Simulation summary

tetragonal Cu4La5As4O4Cl2 (space group I4/mmm, No. 139) by r2SCAN => La-5d N(EF) per eV per La atom 0.052, La-4f N(EF) per eV per La atom 0.037, Cu-3d N(EF) per eV per Cu atom 0.15, As-4s N(EF) per eV per As atom 0.011, As-4p N(EF) per eV per As atom 0.40, O-2p N(EF) per eV per O atom 0.011
tetragonal ZnAu4Cu4 (space group I4/mmm, No. 139) by r2SCAN => Cu-3d N(EF) per eV per Cu atom 0.10, Au-5d N(EF) per eV per Au atom 0.084, Zn-3d N(EF) per eV per Zn atom 0.006
cubic GaMo6Ge (space group Pm-3, No. 200) by r2SCAN => Mo-4d N(EF) per eV per Mo atom 0.59, Ga-4s N(EF) per eV per Ga atom 0.008, Ga-4p N(EF) per eV per Ga atom 0.12, Ge-4s N(EF) per eV per Ge atom 0.009, Ge-4p N(EF) per eV per Ge atom 0.12
tetragonal SnPt2SrGe (space group P4/nmm, No. 129) by r2SCAN => Sr-4d N(EF) per eV per Sr atom 0.39, Pt-5d N(EF) per eV per Pt atom 0.29, Sn-5s N(EF) per eV per Sn atom 0.043, Sn-5p N(EF) per eV per Sn atom 0.36, Ge-4s N(EF) per eV per Ge atom 0.045, Ge-4p N(EF) per eV per Ge atom 0.47
W2FeB2 (space group Immm) by r2SCAN => W-5d N(EF) per eV per W atom 0.48, Fe-3d N(EF) per eV per Fe atom 0.87, B-2p N(EF) per eV per B atom 0.074
rhombohedral Sc8Ge3PS4 (space group R-3m, No. 166) by r2SCAN => Sc-3d N(EF) per eV per Sc atom 0.29, Ge-4s N(EF) per eV per Ge atom 0.001, Ge-4p N(EF) per eV per Ge atom 0.16, P-3p N(EF) per eV per P atom 0.046, S-3p N(EF) per eV per S atom 0.045
rhombohedral PaLa6O12 (space group R-3, No. 148) by r2SCAN => La-5d N(EF) per eV per La atom 0.035, La-4f N(EF) per eV per La atom 0.082, Pa-6d N(EF) per eV per Pa atom 0.008, Pa-5f N(EF) per eV per Pa atom 0.10, O-2p N(EF) per eV per O atom 0.74
orthorhombic Al3Pd4Sc2 (space group Cmce, No. 64) by r2SCAN => Sc-3d N(EF) per eV per Sc atom 0.95, Pd-4d N(EF) per eV per Pd atom 0.17, Al-3p N(EF) per eV per Al atom 0.39
orthorhombic InBaAs (space group Pnma, No. 62) by r2SCAN+rVV10 => Ba-5d N(EF) per eV per Ba atom 0.063, In-5s N(EF) per eV per In atom 0.024, In-5p N(EF) per eV per In atom 0.077, As-4s N(EF) per eV per As atom 0.010, As-4p N(EF) per eV per As atom 0.043
cubic Ta2Am2O7 (space group Fd-3m, No. 227) by r2SCAN => Am-6d N(EF) per eV per Am atom 0.10, Am-5f N(EF) per eV per Am atom 1.17, Ta-5d N(EF) per eV per Ta atom 1.42, O-2p N(EF) per eV per O atom 0.095
orthorhombic Pb3InY2 (space group Cmmm, No. 65) by r2SCAN => Y-4d N(EF) per eV per Y atom 0.53, In-5s N(EF) per eV per In atom 0.053, In-5p N(EF) per eV per In atom 0.39, Pb-6s N(EF) per eV per Pb atom 0.046, Pb-6p N(EF) per eV per Pb atom 0.31
monoclinic GaLa4SeS2 (space group P2/m, No. 10) by r2SCAN+rVV10 => La-5d N(EF) per eV per La atom 0.62, La-4f N(EF) per eV per La atom 0.13, Ga-4s N(EF) per eV per Ga atom 0.003, Ga-4p N(EF) per eV per Ga atom 0.61, Se-4p N(EF) per eV per Se atom 0.058, S-3p N(EF) per eV per S atom 0.065
TiTa5Nb4 (space group P4/mmm) by r2SCAN => Ti-3d N(EF) per eV per Ti atom 1.17, Ta-5d N(EF) per eV per Ta atom 1.01, Nb-4d N(EF) per eV per Nb atom 1.11
cubic CoMn2Ti (space group F-43m, No. 216) by r2SCAN => Ti-3d N(EF) per eV per Ti atom 0.56, Mn-3d N(EF) per eV per Mn atom 0.40, Co-3d N(EF) per eV per Co atom 0.22
hexagonal Al3FeTi3Ge2 (space group P-62m, No. 189) by r2SCAN => Ti-3d N(EF) per eV per Ti atom 1.00, Fe-3d N(EF) per eV per Fe atom 0.52, Al-3p N(EF) per eV per Al atom 0.11, Ge-4s N(EF) per eV per Ge atom 0.005, Ge-4p N(EF) per eV per Ge atom 0.050
Zr2NiAl (space group P-1) by r2SCAN => Zr-4d N(EF) per eV per Zr atom 0.94, Ni-3d N(EF) per eV per Ni atom 0.35, Al-3p N(EF) per eV per Al atom 0.36
cubic Rh4Sm3Ge13 (space group Pm-3n, No. 223) by r2SCAN => Sm-5d N(EF) per eV per Sm atom 0.27, Rh-4d N(EF) per eV per Rh atom 0.19, Ge-4s N(EF) per eV per Ge atom 0.041, Ge-4p N(EF) per eV per Ge atom 0.23
monoclinic Al7Au4La3 (space group C2/m, No. 12) by r2SCAN => La-5d N(EF) per eV per La atom 0.66, La-4f N(EF) per eV per La atom 0.071, Au-5d N(EF) per eV per Au atom 0.075, Al-3p N(EF) per eV per Al atom 0.29
orthorhombic AuSrBaSi3 (space group Fmmm, No. 69) by r2SCAN => Ba-5d N(EF) per eV per Ba atom 0.15, Sr-4d N(EF) per eV per Sr atom 0.17, Au-5d N(EF) per eV per Au atom 0.025, Si-3p N(EF) per eV per Si atom 0.12
Cs3Ge2S4 (space group C2/c) by r2SCAN+rVV10 => Ge-4s N(EF) per eV per Ge atom 0.33, Ge-4p N(EF) per eV per Ge atom 0.35, S-3p N(EF) per eV per S atom 0.48
tetragonal Sc2Cs2Sb2S (space group I4/mmm, No. 139) by r2SCAN+rVV10 => Sc-3d N(EF) per eV per Sc atom 0.10, Sb-5s N(EF) per eV per Sb atom 0.009, Sb-5p N(EF) per eV per Sb atom 0.71, S-3p N(EF) per eV per S atom 0.082
orthorhombic MoSi (space group Cmcm, No. 63) by r2SCAN => Mo-4d N(EF) per eV per Mo atom 0.72, Si-3p N(EF) per eV per Si atom 0.080
Mn2Co2NiPtGa2 (space group P-4m2) by r2SCAN => Mn-3d N(EF) per eV per Mn atom 0.26, Co-3d N(EF) per eV per Co atom 0.25, Ni-3d N(EF) per eV per Ni atom 0.16, Pt-5d N(EF) per eV per Pt atom 0.15, Ga-4s N(EF) per eV per Ga atom 0.033, Ga-4p N(EF) per eV per Ga atom 0.20
hexagonal AlNbTa2B8 (space group P6/mmm, No. 191) by r2SCAN => Ta-5d N(EF) per eV per Ta atom 0.60, Nb-4d N(EF) per eV per Nb atom 0.79, Al-3p N(EF) per eV per Al atom 0.033, B-2p N(EF) per eV per B atom 0.090
tetragonal Rh6FeNb (space group P4/mmm, No. 123) by r2SCAN => Nb-4d N(EF) per eV per Nb atom 0.34, Fe-3d N(EF) per eV per Fe atom 0.39, Rh-4d N(EF) per eV per Rh atom 0.61
tetragonal Zn4CuMn (space group P4/mmm, No. 123) by r2SCAN => Mn-3d N(EF) per eV per Mn atom 0.66, Cu-3d N(EF) per eV per Cu atom 0.056, Zn-3d N(EF) per eV per Zn atom 0.007
tetragonal GaRuY2 (space group P4/mmm, No. 123) by r2SCAN => Y-4d N(EF) per eV per Y atom 0.45, Ru-4d N(EF) per eV per Ru atom 0.33, Ga-4s N(EF) per eV per Ga atom 0.020, Ga-4p N(EF) per eV per Ga atom 0.40
hexagonal Al3In2RhY3 (space group P-62m, No. 189) by r2SCAN => Y-4d N(EF) per eV per Y atom 0.41, Rh-4d N(EF) per eV per Rh atom 0.23, In-5s N(EF) per eV per In atom 0.008, In-5p N(EF) per eV per In atom 0.21, Al-3p N(EF) per eV per Al atom 0.22
orthorhombic Pd2Mg2Y3 (space group Cmmm, No. 65) by r2SCAN => Y-4d N(EF) per eV per Y atom 0.90, Pd-4d N(EF) per eV per Pd atom 0.10
La5PTe4 (space group I4/mmm) by r2SCAN+rVV10 => La-5d N(EF) per eV per La atom 0.78, La-4f N(EF) per eV per La atom 0.16, P-3p N(EF) per eV per P atom 0.061, Te-5s N(EF) per eV per Te atom 0.004, Te-5p N(EF) per eV per Te atom 0.069
Sc6C2PS3 (space group C2/m) by r2SCAN => Sc-3d N(EF) per eV per Sc atom 0.31, C-2p N(EF) per eV per C atom 0.045, P-3p N(EF) per eV per P atom 0.035, S-3p N(EF) per eV per S atom 0.034
monoclinic GaNi4Ti (space group C2/m, No. 12) by r2SCAN => Ti-3d N(EF) per eV per Ti atom 0.65, Ni-3d N(EF) per eV per Ni atom 0.45, Ga-4s N(EF) per eV per Ga atom 0.052, Ga-4p N(EF) per eV per Ga atom 0.24